Computed values

cubic Fe-Ti compound FeTi in Pm3̄m was studied in DFT-PBE, where its isotropic Poisson ratio (VRH) equals 0.287, its polycrystalline longitudinal elastic wave velocity vl equals 7.014 km/s, its transverse sound velocity vt of the polycrystalline aggregate equals 3.836 km/s and its Debye temperature from elastic constants equals 542.3 K. As measured, it has a Debye temperature of 529 K (CsCl type, Mossbauer lattice temperature from 78-295 K slope, bare Fe atom mass assumed, 57Fe Mossbauer recoil-free fraction).
Within DFT (LDA), cubic In₄Sb₃P in P4̄3m (remark: doubtful) is found to have an isotropic Poisson ratio (VRH) of 0.332, a theoretical Vickers hardness (Hv, empirical model) of 2.908 GPa, a polycrystalline longitudinal elastic wave velocity vl of 3.678 km/s, a transverse sound velocity vt of the polycrystalline aggregate of 1.845 km/s and a Debye temperature from elastic constants of 195.3 K.